Calculated properties

trigonal Li2Ni3Zn4 in P-3m1, (10-12)-oriented surface, non-spin-polarized
functional: r²SCAN
surface energy γ: 1.4 J m⁻²

orthorhombic PbB4O7 in Pmn21
functional: r2SCAN+rVV10
density: 5.91 g/cm3
formation energy ΔE_cp relative to the most competing phases: -70 meV/atom
cohesive energy of the solid: 6.50 eV/atom
lab value: density = 5.85 g/cm³

orthorhombic Ca4AsCl5 in Cmmm
functional: r2SCANh
remark: without LO-TO splitting
highest Γ-point phonon frequency: 282 cm^-1

orthorhombic BeFe2O4 in Pnma
functional: r2SCAN+U
net spin moment: 0.0 μB/atom

stannite CuZn2InS4
functional: an optimally tuned hybrid with spin-orbit coupling
computed E_gap: 2.4 eV

L12 ScAl3
functional: Meep, on r2SCAN
dense-line contrast of the mask: 91.6 %
mask-induced best-focus difference between two pitches: 15.1 nm

Ta6Mo5Ir in Immm
functional: r²SCAN
elastic shear modulus: 110 GPa
Young modulus: 289 GPa

tetragonal Mg2NiIn8 in P4/mmm, (113)-oriented surface, non-spin-polarized
functional: r²SCAN
surface energy γ: 0.5 J m⁻²

monoclinic K2WO4 in C2/m
functional: HSE06
computed lowest direct bandgap: 6.48 eV

orthorhombic SrAlO(BO3) in Cccm, temperature: 300, mass of: Sr, mass: 40.1
functional: Boltzmann equation in the hybrid HSE06, with Sr's mass set to 40.1
orientationally averaged κ_ph at T = 300 K from the BTE with HSE06 force constants and an artificial mass for one element: 2.31 W/m-K
κ_L along the highest-κ_L direction with one element's mass modified (BTE, HSE06, 300 K): 3.47 W/m-K
phonon thermal conductivity κ_ph in the lowest-κ direction at 300 K, from the Boltzmann equation with the HSE06 hybrid functional and a modified mass for one element: 1.34 W/m-K
lattice thermal conductivity anisotropy ratio κ_max/κ_min at 300 K (BTE, HSE06, one element's mass changed): 2.58
directionally averaged lattice thermal conductivity of the isotopically pure crystal at 300 K from the Boltzmann transport equation using HSE06, with an altered atomic mass for one element: 2.33 W/m-K
average phonon linewidth-to-frequency ratio at 300 K from the HSE06 Boltzmann transport equation with the mass of one element altered: 4.12 %

Pa3Sb in Pm-3m
functional: r²SCAN
ΔH_f: -0.4 eV/atom

triclinic SrZn(OH)4·H2O in P-1
functional: r2SCAN+rVV10
K_0: 38 GPa

tetragonal Fe7Ni5 in P4/mmm
functional: r²SCAN
imaginary part of the interband dielectric function averaged over 800–2500 nm: 15.4
⟨σ_abs⟩/V over the 700–1350 nm band for a small sphere in H₂O: 5.6 μm² per μm³
⟨σ_abs⟩/V over the 400–700 nm band for a small sphere in H₂O: 13.8 μm² per μm³

tetragonal Zr3GeO8 in I-42m, (100)-oriented surface
functional: r²SCAN
surface energy γ: 1.6 J m⁻²

GaSb
functional: r2SCAN+rVV10
density: 5.59 g/cm3
cohesive energy of the solid: 3.12 eV/atom
lab value: density = 5.6137 g/cm³ (single crystal, 298 K), cohesive energy = 587 kJ/mol (heats of formation)

tetragonal Sr3Ga2O6 in I4/mmm, (001)-oriented surface
functional: r²SCAN
E_vac − E_VBM: 4.3 eV